Calculated properties

Formula; Space group; Case; Theory; Result
SiGe5; I-4m2; at 1.5 GPa; GGA-PBEsol; theoretical direct band gap 0.428 eV
Ga3SbS4; I4/mmm; -; RPBE; density of states within about 0.2 eV of the Fermi energy 0.459 states/eV per atom